Simulation summary

[LDA] Sn2PbSi5 (space group P-42m): bulk modulus B_0 = 70 GPa